DFT results

Q: What does r2SCAN give for substitutional arsenic on the oxygen site in HfZrO4 (hafnium zirconium oxide) (P-1) (ordered alloy, Wyckoff position 2i with 1 Hf, 2 Zr and 1 O neighbors at an average distance of 2.20 Å)?
A: The Bader charge of the As atom (defect charge +7) is 2.82 e and the Bader charge of the As atom (defect charge +2) is 0.12 e.

Q: What does r2SCAN+rVV10//rev-vdW-DF2 give for the splitting of surface-bound HI into hydrogen and iodine adatoms on the (111) face of rhodium already carrying 9.9 CO per square nanometer (surface cell area 1.01 nm²) (remark: the same calculation in rev-vdW-DF2 missed its lab check on clean surfaces' barriers; the slab's lower magnetic state isn't used)?
A: The reverse activation barrier from the separately adsorbed products is 1.81 eV.

Q: What does ωB97X-V give for the product complex of the gas-phase protolysis WH3F3 + H2 → WH4F2 + HF (singlet)?
A: The W-F distance (bond that the reaction breaks) is 2.45 Å, the W-F Mayer bond order (bond that the reaction breaks) is 0.23, the H-H distance (bond that the reaction breaks) is 2.40 Å, the H-H Mayer bond order (bond that the reaction breaks) is 0.00, the W-H distance (bond that the reaction forms) is 1.67 Å and the W-H Mayer bond order (bond that the reaction forms) is 0.95.

Q: What does r2SCAN+rVV10 give for a near-interface Si-O bond in monoclinic HfO2(001) on a-SiO2 (0.6 Å into the amorphous SiO2 from interface 1, total charge 0, reaction: Si-O + NH3 → Si-NH2 + H-O) (remark: one path at one site in one model; the bonds that change differ from those named; not checked against measurements)?
A: The reaction energy (final less initial state) is 0.33 eV.

Q: What does r2SCAN+rVV10 give for initially bare 4H-SiC(11-20) slab + 0.9 S nm⁻² (1.07 nm² surface cell) (remark: from a provisional projection)?
A: The mean S-Si ICOHP (added S bonded to 1 C and 1 Si) is -4.34 eV, the mean S-Si bond order ICOBI (added S bonded to 1 C and 1 Si) is 0.70, the mean S-C ICOHP (added S bonded to 1 C and 1 Si) is -7.63 eV and the mean S-C bond order ICOBI (added S bonded to 1 C and 1 Si) is 0.99.

Task: estimate the HSE06 result for Be on B's site next to C on B's site in h-BN (P63/mmc) (at the measured lattice, charge -1, spin 1/2, about Cs symmetry, nucleus: B with 3 N at 1.40 to 1.48 Å, 2.54 Å from the atom with the most spin) (remark: in a test radical the isotropic part was over 25% off the all-electron value).
Answer: principal ¹¹B hyperfine value (smallest in size) -0.08 MHz, principal ¹¹B hyperfine value (middle in size) 1.77 MHz, principal ¹¹B hyperfine value (largest in size) 7.59 MHz and core-polarization part of the isotropic ¹¹B hyperfine coupling -3.88 MHz

Q: What does HSE06 at r2SCAN's lattice give for substitutional silicon on the hafnium site complexed with substitutional tantalum on the hafnium site in ferroelectric orthorhombic HfO2 (charge +1, C1 symmetry, local vibrational mode: the 3rd highest of 3) (remark: its lab check passed, but had no case like this; the structure may be metastable in r2SCAN; may lie within the host's longitudinal optical band)?
A: The harmonic wavenumber is 835 cm-1.

Q: What does r2SCAN give for (La, H)-codoped Pbcn Hf0.5Zr0.5O2 with 3.12% of the cations replaced by La and 1.56% of the anions by H (fully relaxed, single Zr16Hf15LaO63H SQS) (remark: not checked against measurements)?
A: The energy relative to the polar Pca21 phase is 48.1 meV per formula unit.

Task: estimate the r2SCAN+rVV10 result for Rh_5 on clean RuO2(110) (most stable cluster geometry obtained, surface reaction not included) (remark: this method missed its lab check; the intact adatom is only metastable; the slab's magnetism may be an artefact).
Answer: binding energy per atom against isolated adatoms (positive if bound) 1.17 eV and energy to detach one atom as an isolated adatom 1.67 eV

Task: estimate the PBEsol result for the planar-constrained layered hexagonal phase of Al0.67Sc0.33N with 8.33% of the cations replaced by Ti and 8.33% of the anions by C (fully relaxed, single Al28Sc16Ti4C4N44 SQS) (remark: not checked against measurements).
Answer: energy relative to the wurtzite phase 27.2 meV per formula unit

Q: What does ωB97M-V/C-PCM//B3LYP-D4 give for ClO⁻-mediated Si–H bond oxidation of the SiGe model cluster SiH2(GeH3)–H in aqueous solution (explicit solvation by 3 extra waters, 1 molar etchant, oxidation in more than one elementary step) (remark: this method missed its lab check)?
A: The Gibbs energy of the reactant complex relative to the separated reactants (25 °C) is 40.0 kJ/mol, the Gibbs energy of the first transition state relative to the separated reactants (Si-O forms, 25 °C) is 38.7 kJ/mol, the Gibbs energy of the intermediate relative to the separated reactants (adduct, 25 °C) is 37.9 kJ/mol, the Gibbs energy of the second transition state relative to the separated reactants (H-O forms, Si-H breaks and O-Cl breaks, 25 °C) is 88.7 kJ/mol and the Gibbs energy of the product complex relative to the separated reactants (25 °C) is -376.8 kJ/mol.

Q: What does r2SCAN+rVV10 give for vacancy-compensated Mg-doped Pca2₁ Hf0.75Zr0.25O2, Mg on 3.12% of cation sites and vacancies on 1.56% of O sites (cell relaxed to zero stress, single Hf23Zr8MgO63 SQS, all units switched together via the tetragonal structure)?
A: The mean travel of the anions relative to the cations is 0.542 Å and the effective charge of an anion over its travel is -1.95 e.